Computed values

compound	symmetry	case	functional	remark	result
monoclinic zirconium(IV) oxide	P21/c	Nb substitutional on Zr	hybrid DFT (HSE06)	-	zero-phonon line (ZPL) for hole capture at q = 0 3.66 eV; reorganization energy for hole capture by the q = 0 defect 0.91 eV; average vibrational quantum for hole capture by a center of charge 0 80 meV; lower bound on the HR factor for hole capture at charge 0 11.4; classical barrier for nonradiative hole capture in charge state 0 2.08 eV; vertical emission energy for radiative hole capture by the 0 state 2.75 eV
(201) Pd5In3 surface	Pbam	outermost layer Pd2In, subsurface PdIn	DFT (r2SCAN)	-	outward relaxation of surface Pd atoms relative to the slab center -0.15 Å; outward relaxation of surface In atoms relative to the slab center 0.06 Å
InAlTe3	Cc	F substitutional on Te, Wyckoff site 4a, x = 0.39, y = 0.43, z = 0.65	hybrid DFT (HSE06)	further charges may be stable	trap level E_t − E_v (1+/1-) 0.67 eV; trap depth E_c − E_t (1+/1-) 0.93 eV
V3SCl7	Cm	-	r2SCAN+U+rVV10	-	cell volume per atom 22 Å³ per atom
Cu2HgSiSe2S2	Fmm2	interstitial H	hybrid DFT (HSE06)	-	trap level E_t − E_v (1+/1-) 1.14 eV; trap depth E_c − E_t (1+/1-) 0.18 eV
periclase (magnesium monoxide)	-	magnesium divacancy	DFT (r2SCAN)	v_Mg–v_Mg(-4) may not be converged	trap level E_t − E_v (3-/4-) 1.88 eV
(11-20) NiSc7Cl12 surface	R-3	outermost layer Cl, subsurface Cl and Cl	DFT (r2SCAN)	-	mean of the two principal surface stresses (tension positive) 0.0 N/m
(10-10) Ba4Nb3O12 surface	P63mc	outermost layer half a plane of O, subsurface Ba3Nb2O3 and, on the other side, outermost layer half a plane of O, subsurface Ba2Nb2O2	DFT (r2SCAN)	-	mean surface energy γ 0.72 J/m²; mean tensile surface stress τ (in-plane average) -0.1 N/m